{"compound": "LaReIrSi2", "space_group": "I-4m2, tetragonal", "method": "r2SCAN meta-GGA", "density [g cm⁻³]": 10.50, "crystal binding energy relative to isolated atoms [eV per atom]": 6.40, "Fermi-level density of states [per eV per atom]": 0.55}
{"compound": "tetragonal lead monoxide (001) surface", "method": "r2SCAN+rVV10", "surface energy [J/m²]": 0.20}
{"compound": "Ca2PdAu", "space_group": "P4/mmm, tetragonal", "method": "r2SCAN meta-GGA", "cell volume per atom [A^3/atom]": 22.5}
{"compound": "Y2Pt4GaPb (01-13) surface", "space_group": "P-3m1, trigonal", "method": "DFT (PBEsol)", "E_vac − EF [eV]": 3.88}